Simulation summary

formula, theory, interface energy per unit area [J/m^2]
Ir2P in contact with GaN(0001), r2SCAN, 1.37
"Ir2Si on Si(001), with segregated Zn", r2SCAN, -0.04
La3Sn7 in contact with ZnO(10-10), r2SCAN, -1.37
NiZn in contact with Ga2AsSb(110), r2SCAN, 0.84
Pt2Si in contact with GaAs(110), r2SCAN, 0.81
ErAs in contact with GaN(000-1), r2SCAN, 1.62
AuCu on Ge(110), r2SCAN, 0.74
PtSn in contact with SiGe(110), r2SCAN, 0.39
NbC in contact with Ga2AsSb(110), r2SCAN, 0.60
YSn3 in contact with AlGaN2(10-10), r2SCAN, 0.53
ScB2 in contact with AlGaN2(000-1), r2SCAN, -1.03
Ag in contact with CdS(0001), r2SCAN, 0.66
Ta5B6 in contact with diamond(111), r2SCAN, 3.09
Ag in contact with F-terminated diamond(110), r2SCAN, -3.75
AuGa2 in contact with ZnTe(110), r2SCAN, 0.72
ZrMo2 in contact with c-BN(110), r2SCAN, 3.11
Pd5In3 in contact with AlN(000-1), r2SCAN, 2.14
Rh2Ge on InAs(110), r2SCAN, 0.83
VRh3 on AlGaAs2(001), r2SCAN, 0.50
ScP on β-Ga2O3(100), r2SCAN, -1.88
YIn on diamond(001), r2SCAN, 1.98
SrSi in contact with Ga2AsSb(110), r2SCAN, -0.64
"V5Si3 on Si(110), with segregated In", r2SCAN, 1.68
ZrMo2 in contact with ZnO(0001), r2SCAN, -3.77